First-principles data

At the r2SCAN+rVV10 on rescaled PBEsol geometries level, (0001) cleavage through a layer of substitutional Y on Co sites in Co in P63/mmc (4.78 Y per nm² or 1 per 4 primitive cells of the plane, neutral cell, cut between atomic planes 1.98 Å apart) (remark: the same calculation in PBEsol missed its lab check) shows a segregation energy per Y atom from the bulk to the relaxed fracture surface (negative for an embrittler) of -3.32 eV and a relative change in relaxed work of separation with respect to the pure crystal of -49.6 %. According to r2SCAN+rVV10, HfO2 in the centrosymmetric orthorhombic Pbcn structure with yttrium substituting for 6.25% of the cations and fluorine for 3.12% of the anions (stress-free, one quasi-random Hf30Y2O62F2 cell) has a F effective coordination number of 2.9 and a d_mean(F), bond length of 2.204 Å. According to r2SCAN+rVV10, tetragonal (P42/nmc) Hf0.5Zr0.5O2 with Mg on 3.12% of the cation sites and compensating vacancies on 1.56% of the O sites (clamped to the polar phase's (111) plane at +3% biaxial strain, in its own lowest orientation, one quasi-random Zr16Hf15MgO63 cell) (remark: not checked against measurements; the tetragonal cell is distorted, and is tetragonal only on average) has a minimum pseudocubic lattice parameter of 5.103 Å, a middle pseudocubic lattice parameter of 5.118 Å and a longest cell edge in the pseudocubic setting of 5.238 Å. At the ωB97M-V//ωB97X-D3(BJ) level, the gas-phase dissociative ionization e⁻ + HtBu-amd → CH3C(NH)NC(CH3)3 + tBu⁺ + 2 e⁻ (parent molecule: N,N'-di-tert-butylacetamidine) shows a thermochemical reaction threshold ΔE(0 K) of 9.90 eV. At the transition-state theory on PBE0-D3(BJ) on r2SCAN+rVV10 geometries level, one He atom in ZrO2 glass (remark: not checked against measurements; a learned potential made the glass; uncertain by an order of magnitude or more; a real film may be far more permeable) shows a log10 P (P in mol m⁻¹ s⁻¹ Pa⁻¹, dilute gas, 25 °C, median of 5 cells) of -50.8, a log10 P (P in mol m⁻¹ s⁻¹ Pa⁻¹, dilute gas, 200 °C, median of 5 cells) of -37.0 and a log10 P (P in mol m⁻¹ s⁻¹ Pa⁻¹, dilute gas, 400 °C, median of 5 cells) of -30.0. According to RPBE+D4, Cl at the coincidence interface of Rh(111) with two sheets of graphene (one solute atom per 0.81 nm², matched at 13:16 surface cells, rotated by 13.9°, graphene strained by -1.6% and -1.6%) (remark: the same calculation in r2SCAN missed its lab check; an idealized interface, with no sites tried inside the graphene) has a Rice-Wang change in cleavage work per impurity atom (negative when embrittling), impurity left on the Rh side of the cleaved interface of -2.26 eV. According to HSE06-D3//r2SCAN+rVV10, SiMe2Cl2 adsorbed on bare anatase TiO2(101) (coverage 0.86 per nm², reacted: split into SiC2H6Cl (on O and Ti) and Cl (on Ti), 1 Si-Cl bond opened) (remark: not checked against measurements; other products may be lower) has an adsorption energy of the reacted state relative to the gas-phase molecule (negative if exothermic) of -1.69 eV. According to r²SCAN, an O vacancy holding two H in amorphous In-Ga-Zn oxide (In:Ga:Zn = 1:2:1) (remark: a learned potential made the glass; not checked against measurements) has a site-to-site standard deviation of the H incorporation energy into the vacancy from H2 gas, per H, q = 0 (empty) and q = 0 (filled), E_F at the CBM of 0.14 eV and a site-to-site standard deviation of the H incorporation energy into the vacancy from H2 gas, per H, q = +2 (empty) and q = 0 (filled), E_F at the CBM of 0.27 eV. At the PW6B95-D3(BJ)//ωB97X-D3(BJ) level, the ligand-exchange pathway from SnCl2 + BH3 to SnHCl + BH2Cl in the gas phase (remark: not checked against measurements) shows a ΔH_rxn at 298 K of 50.7 kJ/mol. According to RPBE on r2SCAN geometries, Hf on Ir's site at the coherent twin boundary on (111) in Ir in Fm-3m (remark: not checked against measurements; the reference site may not be converged) has a segregation energy at the site closest to the fault plane (negative = bound) of -0.094 eV and an E_seg at the most stable site near the fault, negative for binding of -0.159 eV. At the optB88-vdW//r2SCAN+rVV10 level, a full inhibitor layer of butanethiol (bound by BuSH → C4H9S* + ½ H2) on Mo (110), bare (1.54 nm² cell, 5.9 molecules per nm²) (remark: r2SCAN+rVV10 missed its lab check on layers' densities and losses) shows a mean reaction energy per molecule of -2.61 eV and a reaction energy for re-adsorption of the most weakly bound molecule of -2.44 eV. At the PBEsol on HSE06 geometries level, the model's only Si atom bonded to three O and one H in the amorphous SiO2 in a stack of (001)Si/SiO2 structure (model no. 2) (remark: atoms' shifts narrowly missed their lab check; one small model of the interface; the frozen core made Si's shifts 12% too large in test molecules; includes this model's interface dipole) shows an initial-state Si 2p binding-energy shift (relative to the mean line inside the Si) of 0.82 eV. According to PBE0-D3(BJ), the gas-phase reaction Ti(NEtMe)4 + H2O → Ti(NEtMe)3(OH) + HNEtMe has an absolute wavenumber of the transition state's imaginary normal mode of 723 cm⁻¹, a r‡(O···H), breaking of 1.129 Å, a r‡(Ti···N), breaking of 2.116 Å, a N-H distance of the forming bond at the TS of 1.383 Å and a Ti-O distance of the forming bond at the TS of 2.243 Å. At the HSE06-D3(BJ)//r2SCAN+rVV10 level, the reaction Sn* + 4 F* + 3 Sn(acac)2(g) → Sn vacancy + SnF(acac)3(g) + 3 SnF(acac)(g) at a top Sn atom (originally bonded to 5 O and 1 F) on fluorinated rutile SnO2(110) surface with F coverage of 9.3 nm⁻² (1.29 nm² cell) (remark: r2SCAN+rVV10 missed its lab check on which materials etch; sensitive to the slab's thickness) shows an overall reaction energy per atom removed of 4.86 eV. According to r2SCAN+rVV10 on rescaled rev-vdW-DF2 geometries, P in place of one Rh atom 2.2 Å below the Rh(111) surface (remark: the same calculation in rev-vdW-DF2 missed its lab check on pure metals; the slab may have a lower magnetic state) has a substitutional impurity formation energy (μ_P set by gaseous PH3 minus 3/2 H2, μ_Rh by bulk solid Rh) of -0.60 eV and an energy of segregation from the corresponding site 4.3 Å deep to this site (negative if favorable) of -0.37 eV. According to r2SCAN on r2SCAN+rVV10 geometries, a surface O atom (bonded to 3 Hf, and to Hf of the adsorbate; 1.2 Å below the adsorbate-free surface's top heavy atom) beside the adsorbed product of the step O-Hf(C5H5)(NMe2)2* + H2O → O-Hf(C5H5)(NMe2)(OH)* + HNMe2 (earlier: HfCp(NMe2)3 binds at O-H and loses NMe2 as HNMe2) on OH-terminated m-HfO2(-111) (terminal OH: 2.3 nm⁻², bridging OH: 2.3 nm⁻²) (coverage 0.76 per nm²) (remark: the product may have lower forms) has a Bader charge on O in the ground state of -1.35 e and a final-state partial charge on O from Bader analysis, including the charge of the core hole of -0.83 e. According to ωB97M-V//r2SCAN+rVV10, hexafluoroacetylacetone (enol) adsorbed on Si0.5Ge0.5(100)-(2×1), with one H on each dimer atom (coverage 0.82 per nm², intact) (remark: not checked against measurements; one random arrangement of the alloy; at best metastable, as a reacted form is lower in r2SCAN+rVV10) has an adsorbate binding energy E_b (more negative = stronger binding) of -0.45 eV. According to optB88-vdW on rev-vdW-DF2 geometries, an ordered monolayer of the thiol C12H10S (R-SH → RS* + H*, R = biphenyl-4-yl, H* on a surface anion) on bare α-Al2O3(0001) (remark: this kind of calculation missed its lab check) has an optimal packing density among 2.56, 3.41 and 5.11 (lowest energy per molecule) of 3.41 molecules/nm². According to detailed balance with unit sticking on rev-vdW-DF2, CH3F on Si-terminated TaSi2(10-12) (remark: this method missed its lab check on binding energies) has a log10 of the thermal desorption rate constant k_des in s⁻¹ at 200 °C of 12.1, a log10 of the thermal desorption rate constant k_des in s⁻¹ at 300 °C of 12.3 and a log10 of the thermal desorption rate constant k_des in s⁻¹ at 400 °C of 12.4. At the PBEsol on HSE06 geometries level, interstitial Fe in 4H-SiC (4H polytype, charge -1, spin 1/2, about C1 symmetry, nucleus: Fe with 4 C at 1.98 to 2.02 Å and 6 Si at 2.19 to 2.27 Å, part of the defect and with the most spin) shows a net spin within the atom's Voronoi cell of 0.671 electrons. According to transition-state theory on optB88-vdW//r2SCAN+rVV10, the reaction O-H* + Hf(NEtMe)4 → O-Hf(NEtMe)3* + HNEtMe (Hf(NEtMe)4 = tetrakis(ethylmethylamido)hafnium) on Cu2O(100) with 5.6 bridging OH/nm² (model of native copper oxide) (1.43 nm² cell, gas at 10 Pa) (remark: r2SCAN+rVV10 missed its lab check on sticking probabilities; an upper limit; no saddle was found) has a log10 of net reaction events per site per second at 150 °C, disregarding competing reactions of 4.1, a log10 of net reaction events per site per second at 250 °C, disregarding competing reactions of 4.1, a log10 of net reaction events per site per second at 350 °C, disregarding competing reactions of 4.0 and a log10 of net reaction events per site per second at 450 °C, disregarding competing reactions of 4.0. At the r²SCAN level, an O atom (bonded to 2 In and 2 Zn; 3.19 Å from the defect) at an O vacancy (charge +2; the missing O was bonded to 2 In and 1 Ga; nearest metals In at 2.3 Å, In at 2.3 Å, Ga at 2.4 Å, Zn at 2.6 Å and Zn at 3.4 Å) in amorphous In-Ga-Zn oxide (In:Ga:Zn = 4:2:3) (remark: not checked against measurements; a learned potential made the glass; without the cell's charged background, about 0.2 eV higher per unit of positive charge; with the core hole its sign may differ) shows an initial-state contribution to the O 1s binding energy shift from the average over O atoms in the defect-free film of -0.13 eV and an initial-state contribution to the O 1s binding energy shift, referenced to the same atom with no defect present of 0.21 eV. According to r2SCAN+rVV10, polar Pca2₁ HfO2 containing Sc on 12.5% of cation sites together with compensating O-site vacancies on 3.12% of O sites ((001) film at -2% biaxial strain, one quasi-random Hf28Sc4O62 cell, single domain, axis 1 the long one and 3 along the polarization as counted from fluorite) has a clamped-ion term e33^(0) of 0.55 C/m², an internal-strain contribution to the piezoelectric constant e33 of -1.12 C/m² and a clamped-ion elastic constant C33 of 468 GPa. At the r2SCAN-D4//ωB97X-D3(BJ) level, the gas-phase reaction RuO4 + Si(NH2)(OSiH3)3 → RuO3(OSi(OSiH3)3)(NH2) (second reactant: a molecular model of an amino group on oxide; surface modeled: silicon oxynitride) (remark: not checked against measurements; a species has a lower, rearranged form) shows a ΔH_rxn at 298 K of 28.7 kJ/mol.